Calculations on ordered Ba0.75Ca0.25S in I4/mmm, #139 with optB88-vdW yield a theoretical E_gap of 2.26 eV.
Calculations on SrBi4O6Br2 in I4/mmm, #139 with r2SCAN+D3(BJ) yield a bulk elastic modulus of 46 GPa.
Calculations on LaCuSb2O7Cl in P4/mmm (at 6 GPa) with r2SCAN yield a total magnetic moment per atom of 0.09 μ_B/atom.
Calculations on Ba2LaBiO6 in R-3, #148 with PBEsol (remark: without LO-TO splitting) yield a highest-frequency Γ mode without LO–TO splitting of 630 1/cm.
Calculations on C3H9ClSn in P2_1/m, #11 with r2SCANh yield a theoretical minimum direct band gap of 5.919 eV.
Calculations on CaSn2 in R-3m, #166 with AM05 yield a D(E) averaged from about 0.2 eV below to about 0.2 eV above EF of 0.218 states/eV per atom and an average Fermi velocity of 4.768 10⁵ m/s.
With vdW-DF2, we obtain for FeCo3Ni4 in Immm, #71 (on the lattice of FePt3Ni4) a D(E) averaged from about 0.2 eV below to about 0.2 eV above EF of 1.299 states/eV per atom, a near-EF spin polarization of -75.61 % and a largest local magnetic moment (spin contribution) of 2.881 μB.
Calculations on Rb2MgBr2Cl2 in I4/mmm, #139 with r2SCAN+SOC yield an atomic volume of 30.8 Å^3/atom.